Computed values

Compound & Symmetry & System & Functional & Remark & Result \\
\hline
RbAuSeS2 & C2/c & (100) surface, 9.1 Å film & DFT-HSE06 & doubtful: the cells may differ in a second way, such as a distortion that only some of them made, so their differences needn't come from the stated change & film thickness (nucleus to nucleus) 7.299 angstrom \\
La₂H₅(110) & I4₁/amd & film 3.9 angstroms in thickness & DFT-PBEsol & - & film thickness (nucleus to nucleus) 2.345 angstrom; closest atom–atom distance 2.281 angstrom \\